Computed values

Crystal, Symmetry, System, Functional, Remark, Surface energy [J/m2]
Cu2NiCl6, C2/m, (201) surface, r2SCAN+U, -, 0.04
Pt₃Ga₂As (platinum gallium arsenide), "Pnma, orthorhombic", (021) surface plane, r²SCAN, -, 1.14
FrRbKAs (francium rubidium potassium arsenide), "F4̄3m, cubic", (100) surface plane, r²SCAN, may be polar, 0.41
intermetallic Fe₇Al (100) surface, "Im3̄m, cubic", -, r²SCAN, -, 2.35
intermetallic Mn₂CuAl (101) surface, "P4/mmm, tetragonal", -, r²SCAN, -, 1.65
intermetallic K₂Hg₃Sn₂ (112̄3) surface, "R3̄m, rhombohedral", -, r2SCAN+rVV10, -, 0.32
Fe₆SiP₂ (101̄1) surface, "P6̄, hexagonal", -, r²SCAN, -, 1.51
BiFeMoSbO7, Cc, (001) surface, r2SCAN+rVV10, may be polar, 0.76
intermetallic La₅Ru₂Bi (101) surface, "I4/mcm, tetragonal", -, r²SCAN, perhaps lowered by a distortion, 0.68
MgHgTe2, I-42d, (100) surface, r2SCAN+rVV10, -, 0.37
KFe₄N₄ (potassium iron nitride), "I4/m, tetragonal", (310) surface plane, r²SCAN, -, 1.11
CuAl₂PN₄ (101) surface, "I4̄2m, tetragonal", -, r²SCAN, -, 2.29
Cs₂Ga₆Ge₃Te₁₄ (112̄0) surface, "P3̄m1, trigonal", -, r2SCAN+rVV10, -, 0.32
BaSbAs₂ (111) surface, "C2/m, monoclinic", -, r2SCAN+rVV10, -, 0.60
CsScO₂ (cesium scandium oxide), "I4̄2d, tetragonal", (301) surface plane, r2SCAN+rVV10, -, 1.10
GeTe (101̄4) surface, "R3m, rhombohedral", -, r2SCAN+rVV10, -, 0.36
LiAlO₂ (lithium aluminum oxide), "I4̄2d, tetragonal", (101) surface plane, r²SCAN, -, 1.70
C₅H₅N₃S₃ (111) surface, "C2/c, monoclinic", -, r2SCAN+rVV10, perhaps lowered by a distortion, 0.20
HfW₄C₅ (hafnium tungsten carbide), "R3m, rhombohedral", (101̄1) surface plane, r²SCAN, -, 3.42
Co2GeSi, P21, "(100) surface, no spin", r²SCAN, -, 1.59
Nb12MoSn3, Pmmm, (101) surface, r²SCAN, -, 2.13
intermetallic MnRhAl₂ (101) surface, "I4/mmm, tetragonal", -, PBEsol, -, 2.14
Mn3Ti2TcO9, P3c1, (11-26) surface, r2SCAN+U, may be polar, 1.44
CaNi2Si2, I4/mmm, "(102) surface, no spin", r²SCAN, -, 1.42
BC₃N (0001) surface, "R3m, rhombohedral", alternative slab cut, r²SCAN, -, 0.06
Nb3In, Pm-3n, (210) surface, r²SCAN, -, 1.95
colquiriite-type LiCaFeF₆ (21̄1̄4) surface, -, -, r²SCAN, -, 0.68
LiTaNb₂N₄ (lithium tantalum niobium nitride), "Pnn2, orthorhombic", (121) surface plane, r²SCAN, -, 2.43
intermetallic Hf₂Ti₃Co₈In₃ (111) surface, "Pm3̄m, cubic", -, r²SCAN, -, 2.34
TiMnFe4, F-43m, (110) surface, r²SCAN, -, 2.30
Mn₂AsTe (0001) surface, "P6̄m2, hexagonal", -, r²SCAN, -, 0.37
orthorhombic YNiO₃ perovskite (001) surface, -, -, r²SCAN, -, 1.56